Calculated properties

Ge on Cu sites at the (211) twin boundary in θ-CuAl2, solute swapped for a Cu atom 3.1 Å from the plane of the boundary, one per 0.74 nm² of boundary area | r2SCAN (remark: not checked against measurements) | segregation energy from a substitutional site in bulk CuAl2 (negative if bound) 0.42 eV